First-principles data

Formula; Symmetry; System; Functional; Ionization energy [eV]
monoclinic La2NiScO6 (lanthanum nickel scandium oxide); P21/c, no. 14; (010) slab, O-terminated, with O and La2NiScO2 beneath, from the bulk band edges; HSE06; 6.60